* ZnYKCl6 [P312, No. 149]: LDA computed direct gap Eg,dir 4.097 eV
* Al2HfF8 [C2/m, No. 12], same cell size and shape as HfGa2F8: GW (G₀W₀@r2SCAN) computed direct gap Eg,dir 6.179 eV
* C2Cl4N3P [Cmcm, No. 63], at 8 GPa: DD-PBE0 computed direct gap Eg,dir 5.340 eV
* HfCl4 [P2/c, No. 13]: HSE06@PBE computed direct gap Eg,dir 5.437 eV
* CSe2 [P42/mnm, No. 136]: HSE06+D3 (remark: doubtful: it relaxed to a cell whose proportions differ from the given one's by over 8%) computed direct gap Eg,dir 3.263 eV, hole effective mass (harmonic mean over directions) 0.938 m_e
* ordered ZnGe0.5Sn1.5O3 [Cm, No. 8]: HSE06 computed direct gap Eg,dir 2.214 eV
* LaClAt2 [R3m, No. 160], (0001) biaxial strain, ε = +1%: N12-SX computed direct gap Eg,dir 2.944 eV, hole effective mass (harmonic mean over directions) 0.514 m_e
* GaAl3P3Bi [R3m, No. 160]: HSE06 computed direct gap Eg,dir 0.788 eV, hole effective mass (harmonic mean over directions) 0.273 m_e, polycrystalline shear modulus in the Voigt-Reuss-Hill approximation 43.63 GPa, polycrystalline Young's modulus (Hill) 109.6 GPa, elastic constant C11 139.8 GPa, elastic constant C12 45.59 GPa